formula & case & method & remark & Arrhenius activation energy of the reaction from the adsorbed state at 250 °C [eV] & log10 of the forward rate constant from the adsorbed state (s⁻¹) at 250 °C & log10 of the rate constant of the reverse reaction in s⁻¹ at 250 °C & log10 of the reaction probability per impingement at T = 250 °C \\
\hline
OH-terminated amorphous SiO$_2$ (4.1 OH nm⁻²) & reaction OH* + PhPO3H2 → C6H6O3P* + H2O (PhPO3H2 = phenylphosphonic acid), 1.45 nm² cell, gas at 10 Pa & transition-state theory on ωB97M-V//r2SCAN+rVV10 & r2SCAN+rVV10 missed its lab check on sticking probabilities; one patch of a glass that a learned potential made; the slab has a lower form & 0.83 & 4.4 & 6.3 & -0.3 \\
amorphous Si$_3$N$_4$, surface groups: 4.3 NH$_2$/nm² + 4.3 NH/nm² & reaction [C5H7O2]* + Ru(tmm)(CO)3 → [C5H7O2]Ru(tmm)(CO)2* + CO (Ru(tmm)(CO)3 = tricarbonyl(trimethylenemethane)ruthenium) at a full inhibitor layer of acetylacetone (enol) (bound by Hacac + NH2* → C5H7O2* + NH3; 3.4 per nm²), 1.16 nm² cell, gas at 10 Pa & transition-state theory on rev-vdW-DF2//r2SCAN+rVV10 & not checked against measurements; from a constrained structure, not a true saddle; its edge-sharing tetrahedra may be unusually reactive; one patch of a glass that a learned potential made; the slab has a lower form; with estimated vibrations & 1.82 & -4.1 & 5.5 & -18.7 \\
bare Ru(0001) & reaction Ru(EtCp)2 → C14H17Ru* + H* (by C-H scission; Ru(EtCp)2 = bis(ethylcyclopentadienyl)ruthenium) at a full inhibitor layer of butanoic acid (bound by nPrCOOH → C4H7O2* + ½ H2; 6.3 per nm²), less one molecule per cell,, 1.57 nm² cell, gas at 10 Pa & transition-state theory on rev-vdW-DF2//r2SCAN+rVV10 & not checked against measurements; an unconfirmed saddle; the inhibitors move aside, over an unknown barrier; with estimated vibrations & 2.13 & -7.6 & 8.2 & -22.8 \\